Simulation summary

* cubic SrTiO3 in Pm-3m: SCAN theoretical Eg 2.25 eV [measured: band gap = 3.2 eV (bulk)]
* half-Heusler TiFeSb, Nb at the Ti position (NbTi), 1 in every 8 substituted: DFT (PBE) DOS near EF (about ±0.4 eV) 0.827 states/eV per atom, spin polarization near the Fermi level -64.41 %, net spin magnetization integrated over the cell 6.741 Bohr magnetons, largest local magnetic moment (spin contribution) 1.343 Bohr magnetons